First-principles data

Formula	Space group	Functional	Calculated onset–gap separation (E_onset − E_gap) [eV]	Direct absorption edge (α = 10 μm⁻¹) [eV]	Linear absorption coefficient (direct transitions, 589 nm) [per μm]	Maximum theoretical PV efficiency for a 0.5-micrometer-thick absorber (direct absorption only) [%]
tetragonal K4 La1 O12 Pu3	I4/mmm, no. 139	r²SCAN shifted to the HSE06 gap	0.47	2.70	0.00	8.6
PuTiO5	C2/m	r²SCAN shifted to the HSE06 gap	0.15	2.61	0.00	9.2
tetragonal Fe1 Gd1 O4	I41/amd, no. 141	r²SCAN+U shifted to the HSE06 gap	0.40	2.04	19	17.4
monoclinic Ga2 In1 Te3	C2/m, no. 12	r²SCAN+rVV10 shifted to the HSE06 gap	0.13	2.47	4.5	26.1